Crystal; Case; Method; Ionization potential [eV]
CuPt-ordered Ga0.5Al0.5As; (11-20)-oriented surface, d_slab = 8.0 Å; PBEsol; 5.19
4H-SnSe2; nanosheet, number of layers: 2; r²SCAN+D3(BJ); 6.22